First-principles data

* GePt3Si [No. 63]: DFT (PBEsol) average distance from Si to its 7 nearest neighbors 2.491 angstrom